{"compound": "hexagonal pentatitanium trisilicide", "space_group": "P6₃/mcm, #193", "system": "Ir hopping between interstitial positions", "method": "r2SCAN meta-GGA", "remark": "a structure wasn't relaxed in its final electronic state", "magnetic moment of Ir (at the transition state) [μB]": 0, "relaxation volume (at the transition state) [Å³]": 17.7, "shortest Ir-Ti distance (at the transition state) [Å]": 2.35, "shortest Ir-Si distance (at the transition state) [Å]": 2.73}